EAM (force field) run on Ta2AlCo5 [C222] finished: vt (polycrystal) = 2.147 km/s, Debye temperature ΘD from the average sound velocity = 306.8 K